When a Se-for-O substitution in InGaZnO4 (IGZO) [P2/m] (Ga/Zn row ordering, q = +2, O site with Ga–O = 1.90 Å (×2) and Zn–O = 1.99–2.34 Å (×2)) is calculated with r2SCAN (remark: such values missed their lab check), the initial-state O 1s binding-energy shift from the perfect crystal (one atom 1.8 Å from the defect's centre) is 2.06 eV, the initial-state O 1s binding-energy shift from the perfect crystal (mean over 2 atoms 2.9 Å from the defect's centre) is 0.47 eV, the initial-state O 1s binding-energy shift from the perfect crystal (mean over 2 atoms 3.1 Å from the defect's centre, the 3rd highest in value of 3 sorts there) is 0.49 eV, the initial-state O 1s binding-energy shift from the perfect crystal (mean over 2 atoms 3.1 Å from the defect's centre, the 2nd highest in value of 3 sorts there) is 0.86 eV, the initial-state O 1s binding-energy shift from the perfect crystal (one atom 3.1 Å from the defect's centre, the highest in value of 3 sorts there) is 1.30 eV and the initial-state O 1s binding-energy shift from the perfect crystal (one atom 3.4 Å from the defect's centre) is 0.59 eV.

We ran PBEsol on the band of the Hf-Cl stretch of Cl bonded to Hf (the lower in wavenumber of 2 such; one mode per cell) at the reacting site after the step O-H* + HfCl4 → O-HfCl3* + HCl on Ge(100)-(2×1) surface made up of H–Ge–Ge–OH dimers with all OH groups on one side of the row (lateral cell size 1.3 nm²) (remark: not checked against measurements; the product may have lower forms) and found that its infrared intensity (per cell, field normal to the surface) is 1.1 km/mol.

We ran BEEF-vdW on rev-vdW-DF2 geometries on an ordered monolayer of the silanetriol C8H20O3Si (O-H* + R-Si(OH)3 → O-Si(OH)2R* + H2O, R = octyl) on β-Si3N4(0001) surface with 6.0 OH/nm² and 6.0 NH/nm² (remark: this kind of calculation missed its lab check; the silanes aren't cross-linked) and found that its packing density with the lowest energy per molecule (out of 2 and 4) is 2.00 molecules/nm².

We ran r2SCAN+rVV10 on wurtzite AlN alloyed with Gd at 33.3% of the cation sites ((0001) film, biaxial strain ε = 0%, one Al32Gd16N48 quasirandom cell, lowest-lying unconstrained +P to −P path found, 48 f.u.) (remark: 4f levels left out) and found that its volume per cation site (at the transition state) is 25.84 Å³, its c/a ratio (at the transition state) is 1.588 and its calculated band gap (at the transition state) is 2.90 eV.